Calculated properties

m-HfO$_{2}$ (001) surface, 10.3-Å-thick slab / PBE / electron affinity 3.26 eV; vs observed: HfO2 (phase not stated): electron affinity 2.5 eV
LiInO2 in I41/amd, (001) surface, 9.5 Å film / PBE / electron affinity 4.15 eV
rock-salt RbBr in Fm-3m, neutral Rb vacancy, 32-atom cell / PBEsol / avg. 1NN radial relaxation around the defect (+ outward, − inward) 0.122 Å / max. displacement of host atoms 0.122 Å
Mo2 Nb1 (100) surface in No. 69, 8.0-Å-thick slab / WC / density of electronic states g(E) within roughly 0.2 eV on either side of the Fermi level 1.061 states/eV per atom
Cl1 Fe2 P1 in No. 99, sheet, 2-layer-thick film / rev-vdW-DF2 / density of electronic states g(E) within roughly 0.2 eV on either side of the Fermi level 0.676 states/eV per atom / spin polarisation of the electronic states near the Fermi level -21.53 % / maximum local spin moment 2.147 μ_B
ordered K$_{0.5}$Li$_{1.5}$TlI$_{1.5}$Br$_{1.5}$ in No. 8 / rev-vdW-DF2 / direction-averaged hole mass m$_{h}$ (harmonic mean) 0.867 m₀
Ir1 Ni1 Pd2 Si8 in No. 10 / PET-OMat-S (machine-learned potential) (remark: doubtful: it relaxed to a cell whose proportions differ from the given one's by over 8%) / formation enthalpy -0.32 eV/atom
Na1 Nb1 O3 (11$\bar{2}$0) surface in No. 161, 11.0-Å-thick slab / PBE / electron affinity 3.93 eV
Co3 Ru2 Si5 in No. 123, Ga$_{\mathrm{Co}}$ defect (14-fold site), site fraction 1/12 / PBEsol / lattice constant a 2.896 Å / length of lattice vector c 13.62 Å / average distance from the impurity site to the 14 nearest atoms 2.656 Å / ΔV/V (per-atom volumes) 1.919 %
beta-GaSe in No. 194, sheet, 3-layer-thick film / HSE06@PBE / electron affinity 3.70 eV; vs observed: GaSe (phase not stated): electron affinity 3.35 eV
HfGeZrTiO8 in I-4 / SCAN / direction-averaged hole mass m$_{h}$ (harmonic mean) 2.108 m₀
Ta2TiC3 in Immm, neutral H interstitial, 30-atom cell, from the pure elements / revTPSS (remark: doubtful: it includes the strain energy of another functional's geometry) / formation enthalpy 1.96 eV
SnGe3 in P63mc, neutral Ge vacancy (next to 3 Ge and 1 Sn), 32-atom cell, Sn-rich / PBEsol (remark: doubtful) / formation enthalpy 1.64 eV
As1 B2 Sb1 in No. 115, neutral Va$_{\mathrm{As}}$ defect, periodic cell with 32 atoms / PBE+D3 / maximum local spin moment 0.232 μ_B
Au1 F4 K1 in No. 140, O$_{\mathrm{F}}$ defect, site fraction 1/16 / HSE06@PBE / calculated energy separation between the highest filled and lowest empty states 2.888 eV / net spin magnetisation per cell 1 μ_B / maximum local spin moment 0.470 μ_B
RbO in Immm, (100) surface, 10.4 Å film / PBEsol / γ$_{surf}$ 0.43 J/m²